Computed values

Within r2SCAN, Ca₃Ni₄P₄ (Immm) is found to have a stiffness matrix element C11 of 226 GPa, a stiffness matrix element C12 of 44.8 GPa, a stiffness matrix element C13 of 92.2 GPa, a stiffness matrix element C22 of 157 GPa, a stiffness matrix element C23 of 74.2 GPa and a stiffness matrix element C33 of 191 GPa. CoNNi₂Pd (P4/mmm) was studied in r2SCAN, where its stiffness matrix element C11 equals 352 GPa, its stiffness matrix element C12 equals 151 GPa, its stiffness matrix element C13 equals 147 GPa, its stiffness matrix element C33 equals 372 GPa, its stiffness matrix element C44 equals 68.9 GPa and its stiffness matrix element C66 equals 63.0 GPa. Within r²SCAN+U, B₂Ni₄O₂₅S₆ (P-3) is found to have a stiffness matrix element C15 of 0.3 GPa. Gd2NBr3 (P-1) was studied in r²SCAN+rVV10, where its stiffness matrix element C44 equals 21.1 GPa, its stiffness matrix element C55 equals 22.0 GPa, its stiffness matrix element C66 equals 12.5 GPa, its stiffness matrix element C14 equals -9.3 GPa, its stiffness matrix element C15 equals 2.6 GPa and its stiffness matrix element C16 equals -0.6 GPa.